r²SCAN gives an O vacancy (charge +1; the missing O was bonded to 1 In and 3 Zn; nearest metals Zn at 1.9 Å, Zn at 2.5 Å, In at 2.5 Å, Zn at 2.7 Å and Zn at 3.0 Å) in amorphous In-Zn mixed oxide with a molar In-to-Zn ratio of 1:2 (remark: not checked against measurements; a learned potential made the glass; this form is never the stable one in HSE06) a second-moment width √M_2 of the full In, Ga and H ESR hyperfine envelope of 177.9 mT, an overall ESR hyperfine broadening from In, Ga and H nuclei (standard deviation σ, single dominant nucleus excluded) of 4.1 mT and a spin participation ratio (as a fraction of a cell of about 160 atoms) of 0.064.